{"compound": "LaTaN2O", "space_group": "Pbcm", "method": "TM", "electron band mass [mₑ]": 0.74}
{"compound": "hexagonal HfBe2", "space_group": "P6/mmm", "system": "Nb_{Hf}, 1/12 substitution", "method": "r²SCAN", "unit-cell edge length a [Å]": 3.773, "lattice parameter c [Å]": 3.147, "mean distance between the dopant and its 12 nearest neighbours [Å]": 2.636, "relative change in volume per atom [%]": -1.003}
{"compound": "rhombohedral PdSrF6(11-20) surface", "space_group": "R-3m", "system": "14.5 Å thick layer", "method": "WC", "remark": "doubtful: it includes the strain energy of another functional's geometry", "surface energy per unit area [J/m^2]": 0.1}
{"compound": "monoclinic TaSe3", "space_group": "P2_1/m", "method": "TM", "electronic density of states near the Fermi level (within about 0.4 eV) [states/eV per atom]": 0.189}